Computed values

Calculations on the isolated neutral O–W diatomic system (lowest-energy state found, separate α and β spatial orbitals) with scalar-relativistic PBE0 (remark: unlike r2SCAN's) yield a net number of unpaired spins (1 Å apart) of 2, a net number of unpaired spins (1.1 Å apart) of 2, a net number of unpaired spins (1.2 Å apart) of 2, a net number of unpaired spins (1.3 Å apart) of 2, a net number of unpaired spins (1.4 Å apart) of 2 and a net number of unpaired spins (1.5 Å apart) of 2. With scalar-relativistic LDA, we obtain for the isolated neutral Sn–Os diatomic system (lowest-energy state found, separate α and β spatial orbitals) (remark: unlike r2SCAN's) a net number of unpaired spins (0.45 Å apart) of 2. With scalar-relativistic Hartree-Fock, we obtain for an isolated pair of neutral Ru and Rh atoms (lowest electronic state found, spin-unrestricted) (remark: unlike r2SCAN's) a net number of unpaired spins (0.7 Å apart) of 5, a net number of unpaired spins (0.8 Å apart) of 5 and a net number of unpaired spins (1 Å apart) of 5. Calculations on an isolated pair of neutral Cl atoms (lowest electronic state found, spin-unrestricted) with scalar-relativistic ωB97M-V (remark: unlike r2SCAN's) yield a net number of unpaired spins (0.15 Å apart) of 0.00, a net number of unpaired spins (0.2 Å apart) of 0.00, a net number of unpaired spins (0.25 Å apart) of 0.00 and a net number of unpaired spins (0.3 Å apart) of 0.00.